Calculated properties

HSE06-D3(BJ)//r2SCAN+rVV10 gives the reaction O-SiH3* + HCOOH → O-SiH2(O2CH)* + H2 (co-reactant's ligand exchange; following O-H* + SiH3(NiPr2) → O-SiH3* + HNiPr2; the grafted Si is bonded to one O of the surface) on α-cristobalite SiO2(101) at a hydroxyl coverage of 4.9 nm⁻² (one OH per silanol Si) (A_cell = 1.63 nm²) (remark: r2SCAN+rVV10 missed its lab check on barriers) a transition-state energy above the adsorbed reactants of 1.33 eV, a TS energy relative to isolated reactants of 0.58 eV and a reverse barrier from the adsorbed products of 1.40 eV.